Q: What does r²SCAN+rVV10 give for Sr2HfS4 (Pbam)?
A: The volume is 24.6 Å³ per atom.